Computed values

r²SCAN+rVV10 predicts that the reaction Si2H6(g) → SiH3* + SiH3* (dissociative adsorption; SiH3 goes to the P atom and SiH3 to the In atom) at the two atoms of one dimer (bare In and bare P) on bare InP(001)(2×4) mixed-dimer surface (2.77 nm² surface cell) has a d(Si–P) at the TS (bond formed) of 2.36 Å, a d(Si–In) at the TS (bond formed) of 3.12 Å, a TS bond length of the Si–Si bond that is cleaved of 2.60 Å and a lower bound on ν_imag at the transition state of 79 cm^-1.